1. Ag<sub>5</sub>Cd<sub>2</sub>O<sub>6</sub> (space group P-31m): r²SCAN ΔE<sub>f</sub> -0.4 eV per atom
2. KIr<sub>2</sub>B<sub>2</sub> (space group I4/mmm): GGA-PBE ΔE<sub>f</sub> -0.3 eV per atom
3. GeSiF<sub>8</sub> (space group P-42<sub>1</sub>m): r2SCAN+D4 ΔE<sub>f</sub> -3.0 eV per atom
4. Co<sub>4</sub>Fe<sub>5</sub>Ge<sub>3</sub>O<sub>16</sub> (space group C2): r²SCAN ΔE<sub>f</sub> -1.5 eV per atom
5. AsCl<sub>9</sub> (space group P-1): r2SCAN+D4 ΔE<sub>f</sub> -0.4 eV per atom
6. Mn<sub>2</sub>CoH<sub>5</sub> (space group I4mm): r²SCAN ΔE<sub>f</sub> -0.1 eV per atom
7. Li<sub>2</sub>NiN (space group P6/mmm): GGA-PBEsol ΔE<sub>f</sub> -0.4 eV per atom
8. LiSnN (space group P6<sub>3</sub>mc): optB86b-vdW ΔE<sub>f</sub> -0.3 eV per atom
9. La<sub>2</sub>Co<sub>9</sub>Ni<sub>8</sub> (space group R-3m): r²SCAN ΔE<sub>f</sub> -0.1 eV per atom
10. InNb(PO<sub>4</sub>)<sub>2</sub> (space group C2/m): r²SCAN ΔE<sub>f</sub> -2.4 eV per atom
11. alpha-MnTe (space group P6<sub>3</sub>/mmc): HSE06 ΔE<sub>f</sub> -0.7 eV per atom; vs measured: formation enthalpy -26.6 kcal/mol (298 K, calorimetry)
12. K<sub>2</sub>NaGaP<sub>2</sub> (space group Ibam): rev-vdW-DF2 ΔE<sub>f</sub> -0.5 eV per atom
13. Gd<sub>2</sub>RuAl<sub>3</sub> (space group P6<sub>3</sub>/mmc): GGA-PBE ΔE<sub>f</sub> -0.6 eV per atom
14. NaCuP (space group P6<sub>3</sub>/mmc), NSP calculation: r²SCAN ΔE<sub>f</sub> -0.3 eV per atom
15. RbAu<sub>4</sub>In<sub>2</sub> (space group I4/mcm): GGA-PBE ΔE<sub>f</sub> -0.3 eV per atom
16. Na<sub>2</sub>CoRuO<sub>4</sub> (space group P2/m): r2SCAN+U ΔE<sub>f</sub> -1.5 eV per atom
17. LiZr<sub>2</sub>Ni<sub>2</sub> (space group P4/mbm): r²SCAN ΔE<sub>f</sub> -0.2 eV per atom
18. Cs<sub>2</sub>SiCl<sub>6</sub> (space group Fm-3m): r2SCAN+rVV10 ΔE<sub>f</sub> -1.9 eV per atom
19. sulvanite-type Cu<sub>3</sub>VTe<sub>4</sub>: r²SCAN ΔE<sub>f</sub> -0.3 eV per atom
20. TiSbTe<sub>2</sub> (space group P-3m1): r2SCAN+rVV10 ΔE<sub>f</sub> -0.6 eV per atom
21. Mg5Pd3Bi (space group P63/mcm): GGA-PBE ΔE<sub>f</sub> -0.4 eV per atom
22. V<sub>5</sub>As<sub>3</sub> (space group Pnma), NSP calculation: r2SCAN+rVV10 ΔE<sub>f</sub> -0.5 eV per atom
23. Fe<sub>3</sub>O<sub>5</sub> (space group C2/c): r2SCAN+U ΔE<sub>f</sub> -1.5 eV per atom
24. NaPF<sub>6</sub> (space group R-3): HSE06 ΔE<sub>f</sub> -2.9 eV per atom
25. TlAuI<sub>2</sub> (space group C2/m): HSE06 ΔE<sub>f</sub> -0.4 eV per atom
26. CsV<sub>2</sub>F<sub>6</sub> (space group Imma): r2SCAN+U ΔE<sub>f</sub> -3.2 eV per atom
27. CaLa<sub>2</sub>TaSb<sub>5</sub> (space group Cmcm): r²SCAN ΔE<sub>f</sub> -0.9 eV per atom
28. Na<sub>2</sub>CuBe<sub>3</sub>P<sub>3</sub> (space group Imm2): GGA-PBE ΔE<sub>f</sub> -0.3 eV per atom
29. RbAgFeF6 (space group Pmmm): r2SCAN+U ΔE<sub>f</sub> -2.3 eV per atom
30. MgPd<sub>2</sub>Al (space group Fm-3m), NSP calculation: r²SCAN ΔE<sub>f</sub> -0.8 eV per atom
31. H6O2ThBr6 (space group P321): r2SCAN+rVV10 ΔE<sub>f</sub> -1.2 eV per atom
32. Rb<sub>3</sub>SbSe<sub>3</sub> (space group P2<sub>1</sub>3): HSEsol ΔE<sub>f</sub> -1.0 eV per atom